compound  symmetry  functional  bulk modulus B0 [GPa]
Ba4LiGe2ON5  P1, No. 1  r²SCAN  69